wolframite-type scandium orthoniobate [P2/c] was studied in r²SCAN, where its depth of the electron polaron state below the conduction band minimum equals 1.18 eV and its E_ST (electron) equals 0.40 eV.
Within r2SCAN+rVV10, TaNbO5 [Cc] is found to have a depth of the electron polaron state below the conduction band minimum of 0.76 eV and an E_ST (electron) of 0.27 eV.
Within r²SCAN, Pb5Zr4TiO15 [Cm] is found to have a depth of the electron polaron state below the conduction band minimum of 1.83 eV and an E_ST (electron) of 0.77 eV.
Within r²SCAN, Ti2GeO6 [Fddd] is found to have a depth of the electron polaron state below the conduction band minimum of 0.76 eV and an E_ST (electron) of 0.02 eV.
Within r²SCAN, RbBa2IO6 [R-3] is found to have a depth of the electron polaron state below the conduction band minimum of 2.42 eV and an E_ST (electron) of 0.94 eV.
bismuth orthosilicate (Bi4Si3O12) [I-43d] was studied in r²SCAN, where its depth of the electron polaron state below the conduction band minimum equals 2.69 eV and its E_ST (electron) equals 0.83 eV.
Within r²SCAN, Li4TaNb3O12 [R3] is found to have a depth of the electron polaron state below the conduction band minimum of 1.14 eV and an E_ST (electron) of 0.44 eV.
Pb3TiO5 [P21] was studied in r²SCAN, where its depth of the electron polaron state below the conduction band minimum equals 1.01 eV and its E_ST (electron) equals 0.02 eV.
Within r²SCAN, Cs4NaSnWO3F9 [R3m] is found to have a depth of the electron polaron state below the conduction band minimum of 3.90 eV, an E_ST (electron) of 1.71 eV and a self-trapping energy E_ST of an electron polaron on a metal or metalloid atom of 1.71 eV.
α-magnesium pyrovanadate was studied in r²SCAN, where its depth of the electron polaron state below the conduction band minimum equals 1.78 eV, its E_ST (electron) equals 0.86 eV and its self-trapping energy E_ST of an electron polaron on a metal or metalloid atom equals 0.86 eV.
TlLuW2O8 [C2/c] was studied in r²SCAN, where its depth of the electron polaron state below the conduction band minimum equals 1.15 eV, its E_ST (electron) equals 0.45 eV and its W-site electron polaron level below the conduction band edge equals 1.15 eV.
NaSrPaZrO6 [Pc] was studied in r²SCAN, where its depth of the electron polaron state below the conduction band minimum equals 1.90 eV, its E_ST (electron) equals 0.96 eV and its self-trapping energy E_ST of an electron polaron on a metal or metalloid atom equals 0.96 eV.
Within r²SCAN, TmTiO3Cl [C2/m] is found to have a depth of the electron polaron state below the conduction band minimum of 1.27 eV and an E_ST (electron) of 0.47 eV.
Within r²SCAN, Rb2PaTaO6 [Imma] is found to have a depth of the electron polaron state below the conduction band minimum of 1.46 eV, an E_ST (electron) of 0.52 eV and a self-trapping energy E_ST of an electron polaron on a metal or metalloid atom of 0.52 eV.
Within r2SCAN+rVV10, InNbO3 [R-3] is found to have a depth of the electron polaron state below the conduction band minimum of 1.16 eV and an E_ST (electron) of 0.49 eV.